zinc-blende aluminum phosphide, $\mathrm{V_{Al}}^{×}$, 54-atom cell, Al-rich by SevenNet-0 (machine-learned potential) -> formation energy 3.09 eV